paraelectric LiNbO3 (space group R-3c), +3% uniaxial strain along [1-100]
functional: PBE
computed E_g: 2.54 eV
experimental value: unstrained LiNbO3 (R3c): optical gap 3.85 eV (single crystal, congruent composition, absorption edge at 322 nm)

Rb2Au2Ti2PN3 (space group Fmm2)
functional: PET-OMAD-S (machine-learned potential)
ΔH_f: -0.45 eV/atom